Calculations on LiMnPdSi in No. 216 with r2SCAN yield a D_calc of 6.04 g cm⁻³, a ΔE vs. competing phases of 68 meV per atom, an atomization energy per atom of 3.85 eV/atom and a density of states at the Fermi level of 0.21 per eV per atom.